crystal; symmetry; functional; remark; result
InBPAs; P3m1; LDA; -; "elastic constant C33 247.3 GPa; elastic constant C44 41.22 GPa"
AlB3N4; #25; LDA; doubtful: it includes the strain energy of another functional's geometry; formation energy from the elements -1.1 eV per atom